DFT results

* cubic NiAl (110)/cubic HfRu (110): r2SCAN+rVV10 ideal work of separation (W$_{sep}$) 3.80 J/m2, shortest film–substrate distance 2.60 Å, contact potential difference Φ(NiAl) − Φ(HfRu) 0.337 eV
* tetragonal CdZnTe$_{2}$ (001) [zincblende (100)]/cubic Ge (100): r2SCAN+rVV10 ideal work of separation (W$_{sep}$) 0.898 J/m2, shortest film–substrate distance 2.38 Å, interface dipole -0.226 eV
* cubic Al (110)/monoclinic Ti$_{8}$Se$_{3}$ (001): r2SCAN+rVV10 ideal work of separation (W$_{sep}$) 2.39 J/m2, shortest film–substrate distance 2.54 Å, contact potential difference Φ(Al) − Φ(Ti$_{8}$Se$_{3}$) 0.385 eV
* cubic NbN (100)/tetragonal Zr$_{3}$GeO$_{8}$ (001): r2SCAN+rVV10 (remark: this method failed a lab check: work of separation) ideal work of separation (W$_{sep}$) 1.78 J/m2
* orthorhombic Bi$_{2}$GeO$_{5}$ (110)/tetragonal BaTiO$_{3}$ (110): r2SCAN+rVV10 ideal work of separation (W$_{sep}$) 1.20 J/m2, shortest film–substrate distance 2.11 Å, interface dipole -0.0878 eV
* tetragonal YSi$_{2}$ (001)/cubic ThRh$_{3}$ (100), coincidence cell 3: r2SCAN+rVV10 ideal work of separation (W$_{sep}$) 5.59 J/m2, shortest film–substrate distance 2.29 Å, contact potential difference Φ(YSi$_{2}$) − Φ(ThRh$_{3}$) -0.222 eV
* Fm-3m Li2S(110) on I-42d CuInSe2(110): r2SCAN+rVV10 ideal work of separation (W$_{sep}$) 1.02 J/m2, shortest film–substrate distance 2.31 Å, interface dipole -1.17 eV
* cubic NaCl (110)/tetragonal CuGaS$_{2}$ (101): r2SCAN+rVV10 ideal work of separation (W$_{sep}$) 0.410 J/m2, shortest film–substrate distance 2.26 Å, interface dipole -2.19 eV
* cubic MgO (100)/cubic AlAs (110): r2SCAN+rVV10 ideal work of separation (W$_{sep}$) 0.527 J/m2, shortest film–substrate distance 1.88 Å, interface dipole -2.23 eV
* tetragonal AlGaAs$_{2}$ (100) [zincblende (110)]/rhombohedral InSe (0001): r2SCAN+rVV10 ideal work of separation (W$_{sep}$) 0.195 J/m2, shortest film–substrate distance 3.47 Å, interface dipole -0.000369 eV
* hexagonal MoS$_{2}$ (0001)/cubic GaAs (111)A, coincidence cell 3: r2SCAN+rVV10 ideal work of separation (W$_{sep}$) 0.368 J/m2, shortest film–substrate distance 3.28 Å, interface dipole 0.168 eV
* Fm-3m TiN(100) on P42/mnm RuIn3(001): r2SCAN+rVV10 (remark: this method failed a lab check: work of separation) ideal work of separation (W$_{sep}$) 1.11 J/m2
* Im-3m Li(100) on Fd-3m LuIr2(100), fit 3: r2SCAN+rVV10 ideal work of separation (W$_{sep}$) 2.72 J/m2, shortest film–substrate distance 2.58 Å, contact potential difference Φ(Li) − Φ(LuIr$_{2}$) -1.79 eV
* cubic Au (110)/orthorhombic Sr$_{2}$GeSe$_{4}$ (100), coincidence cell 4: r2SCAN+rVV10 (remark: this method failed a lab check: work of separation) ideal work of separation (W$_{sep}$) 0.829 J/m2
* tetragonal W$_{5}$Si$_{3}$ (110)/rhombohedral Ni$_{3}$C (01$\bar{1}$2): r2SCAN+rVV10 ideal work of separation (W$_{sep}$) 4.78 J/m2, shortest film–substrate distance 2.18 Å, contact potential difference Φ(W$_{5}$Si$_{3}$) − Φ(Ni$_{3}$C) 0.0576 eV
* cubic Ta (110)/monoclinic LaVO$_{4}$ (010): r2SCAN+rVV10 (remark: this method failed a lab check: work of separation) ideal work of separation (W$_{sep}$) 2.22 J/m2